Calculated properties

- fluorinated β-Ga₂O₃ (010) surface with an F coverage of 11.6 nm⁻², ligand transfer F* + HBr → Br* + HF, which hands Br to a top Ga atom (originally bonded to 3 F and 2 O), 1.37 nm² slab cell: r²SCAN+rVV10 (remark: the surface is metastable, as it has a lower form) new bromine–gallium bond length in the product 2.48 Å
- gaseous trimethoxy(propyl)silane (Si(nPr)(OMe)3), Si atom (bonded to 3 O and C), isolated gas-phase molecule: r²SCAN on r²SCAN+rVV10 geometries Q_Bader of Si (ground state) 3.10 e, Bader atomic charge q(Si) in the core-hole final state, hole charge counted 2.93 e
- Cu(111) with 1.1 Cl per nm² on its terrace, etch step *Cu + *Cl → CuCl(g) (the Cu is an adatom, and takes Cl from the terrace), 0.88 nm² cell: r²SCAN+rVV10 (remark: not checked against measurements) energy of reaction with the products at infinite separation 2.85 eV, reaction energy excluding product desorption -0.06 eV, energy of the desorbed gaseous product relative to its adsorbed state 2.91 eV
- gaseous CoCp2: ωB97M(2)//PBE0-D3(BJ) (remark: a ground state's spin is unsure) energy of the quartet relative to the doublet 133.2 kJ/mol
- reaction Mo(PhEt)2(g) + 22 CH3CH2OH(g) → Mo(s) + 22 CH3CHO(g) + 16 CH4(g), PhEt: ethylbenzene: RPBE//rev-vdW-DF2 (remark: this method missed its lab check, putting depositions too far uphill) ΔE_elec of reaction -1.79 eV, Gibbs free energy change at 200 °C for gaseous reactants and products each at 1 bar -15.67 eV, Gibbs free energy change at 300 °C for gaseous reactants and products each at 1 bar -18.01 eV, Gibbs free energy change at 400 °C for gaseous reactants and products each at 1 bar -20.34 eV
- polar orthorhombic (Pca21) Hf0.5Zr0.5O2 with Ti on 6.25% of the cation sites, (111) film at -3% biaxial strain, one quasi-random Hf15Zr15Ti2O64 cell, uniform polarization reversal with the polar and spacer layers swapping roles: DFT (r2SCAN) (remark: not checked against measurements) barrier height for polarization switching 24.2 meV per formula unit, energy of the switched state referenced to the as-built state, dopants staying on the same sites -0.3 meV per formula unit, c-axis spontaneous polarization, half the polarization change on switching 58.4 μC cm⁻²
- pristine RuAl (110) facet, Cl atom (in CH3AlCl; bonded to Al, and to Ru of the surface) of reacted AlMeCl2 (split into CH3AlCl (on Ru) and Cl (on Al and Ru)), surface coverage 1.00 nm⁻²: r²SCAN+rVV10 (remark: other products may be lower) length of the Cl–Al bond 2.26 Å, r(Cl_ads–Ru_surf) 2.50 Å, height above the topmost non-hydrogen atom of the adsorbate-free surface 2.6 Å
- Al2Y in Fd-3m, jump of one host Al atom into a neighboring Al vacancy, 2.78 Å jump with fractional vector 0, -0.25, 0.25: r²SCAN + a wind-force scattering model (remark: this method missed its lab check; its sign is often wrong in transition metals) electron-wind coefficient K = Z*_wind ρ for current along the jump (negative for a push along the electron flow) -240 μΩ cm
- gas-phase dissociation GeHMe3 → GeMe3 + H: PBE0-D3(BJ)//ωB97X-D3(BJ) (remark: not checked against measurements) D_0 3.49 eV
- α-quartz silicon dioxide, lead on the silicon site, charge 0, atom: O with 1 Si at 1.62 Å and 1 Pb at 2.01 Å, 2.0 Å from the defect: HSE06 ΔSCF on r²SCAN geometries (remark: such values missed their lab check) change in oxygen 1s binding energy from its perfect-crystal value -0.85 eV
- MoO(OH)Cl₂* dissociation to MoO₂Cl₂* + H* over the hexagonal MoSi₂(101̄1) surface with Si termination: rev-vdW-DF2 (remark: this method puts whole depositions too far uphill) reaction energy E_rxn, non-interacting separate adsorbates -0.74 eV
- CrB-type zirconium monosilicide: rev-vdW-DF2 E_f -0.9 eV per atom; vs experiment: ZrSi (phase not stated): formation enthalpy -35.4 kcal/mol (298 K)
- free-standing (001) slab of polar orthorhombic (Pca21) HfO₂ with 6 cation layers, polar c axis, 1 O replaced by N on the positive surface and 1 by F on the negative surface per 26 Å² cell: r²SCAN+rVV10 (remark: not checked against measurements) effective CN in cation plane 1, counted from the surface toward which the polarization points 4.8, effective CN in cation plane 2, counted from the surface toward which the polarization points 6.7, effective CN in cation plane 3, counted from the surface toward which the polarization points 6.7, effective CN in cation plane 4, counted from the surface toward which the polarization points 6.8, effective CN in cation plane 5, counted from the surface toward which the polarization points 6.7, effective CN in cation plane 6, counted from the surface toward which the polarization points 5.8
- gaseous WCl5(NHMe2)⁺, cation of: pentachloro(dimethylamine)tungsten: ωB97M-V//ωB97X-D3(BJ) ground-state spin multiplicity (2S + 1) 1
- In-Ga-Zn oxide (amorphous, 1:1:2 metal atomic ratio), O atom (bonded to 2 Ga and 2 Zn at 1.84 to 2.44 Å), sample 5, generated by quenching, no defect introduced: DFT (r2SCAN) (remark: such values missed their lab check; a learned potential made the glass) nuclear quadrupole coupling constant C_Q of ¹⁷O 2.99 MHz, η (EFG) 0.85
- non-crystalline InGaZnO₄ formed by cooling at 270 kelvin per picosecond, O atom (bonded to 2 Ga and 1 Zn; 3.98 Å from the defect) at an O vacancy holding two H (charge +2; as one H on metal and a hydroxyl; the missing O was bonded to 2 In, 1 Ga and 1 Zn; nearest metals Ga at 1.7 Å, Zn at 2.2 Å, In at 2.3 Å, In at 2.3 Å and In at 3.7 Å): HSE06 on r²SCAN geometries (remark: such values missed their lab check; a learned potential made the glass) nuclear quadrupole coupling constant C_Q of ¹⁷O 6.03 MHz